TiZrSSe3 (space group P3m1), on the lattice of TiPtSSe3 / r2SCAN / density of states within about 0.2 eV of the Fermi level: 0.129 states/eV per atom
α-PbO2-type germanium dioxide, under +1.5% shear between [010] and [100] / r2SCAN / energy relative to the unstrained cell: 1.141 meV/atom / shear stress: 2.667 GPa
Sc₂HfIr₃ (space group P2/m) / r2SCAN+SOC / density of states within about 0.4 eV of the Fermi level: 0.369 states/eV per atom
Ga3As2Sb (space group P3m1) / r2SCAN (remark: without LO-TO splitting) / highest zone-center phonon frequency: 260 cm⁻¹
SrMgTiPt2 (space group I-4m2) / r2SCAN / density of states within about 0.2 eV of the Fermi level: 0.794 states/eV per atom / Drude plasma energy (mean over directions): 2.786 eV / Drude plasma energy (in the basal plane): 2.983 eV / Drude plasma energy (along c): 2.345 eV / resistivity times mean free path, ρλ (mean over directions): 19.61 10⁻¹⁶ Ω m² / resistivity times mean free path, ρλ (in the basal plane): 17.01 10⁻¹⁶ Ω m²
damiaoite (PtIn₂), (111)-plane biaxial strain: +2.4% / r2SCAN / density of states within about 0.2 eV of the Fermi level: 0.371 states/eV per atom / mean Fermi velocity: 11.60 10⁵ m/s / mean in-plane stress, positive in tension: 3.274 GPa
Li₂Sn₂BrCl₅ (space group P1) / PBEsol / bulk modulus: 17 GPa
Pt₈NiAg (space group P2/m) / r2SCAN / density of states within about 0.4 eV of the Fermi level: 1.062 states/eV per atom / spin polarisation near the Fermi level: -6.17 % / largest spin moment on one atom: 1.134 μB
cadmium orthosilicate (Cd₂SiO₄) (space group I4/mmm) / HISS / lowest optical phonon at the zone centre (negative if imaginary): 103.0 cm⁻¹
KMgBiCl₆ (space group P312) / PBEsol (remark: doubtful) / hole mass (harmonic mean over directions): 7.391 m_e
InPO2S2 (space group P1), on the lattice of GaPO2S2 / HSE06+BSE / binding energy of the lowest direct exciton: 0.861 eV / energy of the lowest bright exciton: 3.255 eV / refractive index at 589 nm with excitons: 2.190
Y₆MoO₁₂ (space group R-3), under uniaxial strain of +1.5% in the [11-20] direction / PET-MAD-S 1.6 (machine-learned potential) / energy relative to the unstrained cell: 1.399 meV/atom / uniaxial stress, positive in tension: 2.187 GPa